Calculated properties

| Crystal | Case | Functional | Remark | Core-level C 1s binding-energy shift (relative to C bonded to H, 2 C and Hf in gaseous Hf(MeCp)2Me(OMe), a mean over 4 such atoms) [eV] |
|---|---|---|---|---|
| hydroxyl-covered monoclinic HfO2(-111) with OH densities of 2.3 nm⁻² (terminal) and 2.3 nm⁻² (bridging) | C atom (in C13H17HfO; bonded to H, 2 C and Hf; one of 8 alike) of the adsorbed product of the step O-H* + Hf(MeCp)2Me(OMe) → O-Hf(MeCp)2(OMe)* + CH4, adsorbate coverage of 0.76 per nm² | HSE06 ΔSCF on r²SCAN+rVV10 geometries | not checked against measurements; the product may have lower forms | -0.03 |